Computed values

r2SCAN+rVV10 gives the 180° domain wall on (11-20) in wurtzite Al0.667Y0.333N (the armchair inversion boundary, one random arrangement of 240 sites) an a (single domain) of 3.355 angstrom and a monodomain lattice parameter c of 5.128 angstrom.

DFT (PBEsol) gives rock salt Al0.67Sc0.33N with compensating vacancies on 4.17% of the cation sites and compensating vacancies on 4.17% of the N sites (relaxed lattice parameters and positions (zero stress), one Al30Sc16N46 SQS, no configurational averaging) a unit-cell parameter a of 4.222 angstrom.